Task: estimate the DFT-HSE06 result for the O2 V1 (100) surface in I4/m, no. 87 (10.0 Å slab) (remark: doubtful).
Answer: EA 6.04 eV

Task: estimate the r²SCAN+D3(BJ) result for the (010) surface of InAl4P2As3 in Cm (6.0 Å film).
Answer: EA 4.89 eV

Q: What does DFT-HSE06 give for the ilmenite-type CaSnO3 (11-20) surface (5.5 Å slab)?
A: The EA is 3.12 eV.

Q: What does r²SCAN+D3(BJ) give for a sheet of TaMoReSe6 in Cm (1 layer)?
A: The EA is 4.22 eV.

Task: estimate the HISS result for the Cl6 Hg1 K2 Mn1 (110) surface in P-1, no. 2 (3.6 Å slab) (remark: not the ground state).
Answer: EA 2.89 eV

Q: What does EV93 give for the (110) surface of CsAuTe2Se in C2/c (11.6 Å film)?
A: The EA is 3.02 eV.

Task: estimate the DFT-r2SCAN result for the ordered Hg0.6Zn0.4Te (100) surface in I-4m2, no. 119 (4.5 Å slab).
Answer: EA 3.49 eV

Q: What does N12-SX give for the (110) surface of BaSrSi in F-43m (13.6 Å film)?
A: The EA is 2.19 eV.

Task: estimate the HSE12s result for the I1 P1 Sr1 Zr1 (11-20) surface in R3m, no. 160 (8.1 Å slab) (remark: doubtful: this k-mesh is coarse for a metal).
Answer: EA 2.12 eV

Q: What does DFT-r2SCAN give for the Au1 Sb3 Sn4 (110) surface in Pmn2_1, no. 31 (12.0 Å slab)?
A: The EA is 4.30 eV.

Task: estimate the r²SCAN+D4 result for the ordered CdSe0.5Te0.5 (100) surface in P4/nmm, no. 129 (8.3 Å slab).
Answer: EA 3.75 eV

Task: estimate the DFT-r2SCAN result for a (001) film of Pb2O3 (about 9 Å thick, with Sn for the outermost Pb).
Answer: EA 4.63 eV

Task: estimate the HISS result for the Cl2 F2 Fr2 Hg1 (100) surface in I4/mmm, no. 139 (12.4 Å slab).
Answer: EA 2.62 eV

Task: estimate the PBEsol+U result for the (001) surface of TiGeO4 in P21/c (7.4 Å film).
Answer: EA 4.23 eV

Q: What does r²SCAN+D4 give for the As1 Ga2 In1 Sb2 (100) surface in Imm2, no. 44 (8.6 Å slab)?
A: The EA is 3.87 eV.

Task: estimate the DFT-r2SCAN result for the Dy1 O2 Rb1 (11-20) surface in R-3m, no. 166 (3.5 Å slab).
Answer: EA 1.34 eV

Task: estimate the DFT-PBEsol result for the Al1 Nb1 O4 (100) surface in I4_1md, no. 109 (9.7 Å slab).
Answer: EA 5.50 eV

Q: What does WC give for a (100) film of Be1 C1 N2 (around 9 Å in thickness, indices relative to the ordered structure's axes, outermost C exchanged for Si)?
A: The EA is 4.36 eV.

Q: What does DFT-r2SCAN give for the (11-20) surface of O3-NaCoO2 in R-3m (8.7 Å film) (remark: doubtful: the run may have ended in a false, metastable or unconverged electronic or spin state)?
A: The EA is 3.83 eV.

Q: What does r²SCAN+D3(BJ)-ATM give for the Ga1 La1 O4 Sr1 (100) surface in I4mm, no. 107 (3.8 Å slab)?
A: The EA is 1.39 eV.

Task: estimate the HISS result for a sheet of Br6 Ge2 Pb1 in C2/m, no. 12 (3L).
Answer: EA 4.04 eV

Task: estimate the HSE06+D3 result for a sheet of Nb2 O11 W2 in R-3m, no. 166 (layer count 1).
Answer: EA 6.29 eV

Q: What does r²SCAN+rVV10+SOC give for the (11-20) surface of BaCaS2 in P63/mmc (4.2 Å film)?
A: The EA is 1.42 eV.

Task: estimate the DFT-PBEsol result for the (001) surface of K2MgH4 in I4/mmm (6.7 Å film).
Answer: EA 0.68 eV

Task: estimate the DFT (LDA) result for the Pb3 S4 Sn1 (10-10) surface in R-3m, no. 166 (4.8 Å slab).
Answer: EA 4.44 eV

Task: estimate the HISS+SOC result for the Ge3 Se3 Sn1 Te1 (11-20) surface in R3m, no. 160 (4.0 Å slab).
Answer: EA 3.78 eV

Q: What does DFT (LDA) give for a sheet of F8 Ge2 Zr1 in C2/m, no. 12 (2L)?
A: The EA is 2.86 eV.

Q: What does MVS give for the K2 Li2 Sn1 Te4 (110) surface in Fmm2, no. 42 (17.3 Å slab)?
A: The EA is 3.96 eV.

Task: estimate the optB88-vdW result for the Ca1 N2 Ti1 (100) surface in Pmmn, no. 59 (3.6 Å slab).
Answer: EA 1.88 eV

Task: estimate the rVV10 result for a sheet of Mo1 S1 Se1 in Pnnm, no. 58 (3L).
Answer: EA 4.32 eV

Q: What does DFT-PBEsol give for the (11-20) surface of CdHg3Te4 in R3m (6.9 Å film)?
A: The EA is 4.06 eV.

Q: What does DFT-PBEsol give for the Pb3 Se5 Sn2 (11-20) surface in R-3m, no. 166 (8.5 Å slab)?
A: The EA is 3.78 eV.